Crystal; Symmetry; Case; Functional; Remark; ⁵³Cr quadrupole coupling constant [MHz]
hexagonal La2O3; P-3m1; Cr on La's site, charge 0, spin 3/2, about Cs symmetry, nucleus: Cr with 4 O at 1.86 to 1.94 Å, part of the defect and with the most spin; DD-PBE0 on HSE06 geometries; not checked against measurements; -22.9